Simulation summary

Within DD-PBE0 on HSE06 geometries, a missing Si atom in zinc-blende Si0.5Ge0.5 (an ordered alloy, charge -3, spin 1/2, about C2v symmetry, nucleus: Ge with 4 Si at 2.41 to 2.43 Å, 4.18 Å from the atom with the most spin, mean of 2 alike) (remark: rough, as it's sensitive to the k-mesh; the isotropic part lacks core polarization) is found to have an isotropic ⁷³Ge hyperfine coupling a of -8.91 MHz and an axial ⁷³Ge hyperfine coupling b (A∥ = a + 2b) of -1.59 MHz.

The B–vacancy pair (B_Ge–V_Ge) in germanium (Ge) (at the measured lattice, charge 0, spin 1/2, about Cs symmetry, nucleus: Ge with 3 Ge at 2.45 to 2.47 Å, with the most spin) was studied in PBEsol on HSE06 geometries (remark: sensitive to the k-mesh; rough, as it's sensitive to the k-mesh; the isotropic part lacks core polarization), where its isotropic ⁷³Ge hyperfine coupling a equals -135 MHz and its axial ⁷³Ge hyperfine coupling b (A∥ = a + 2b) equals -12.9 MHz.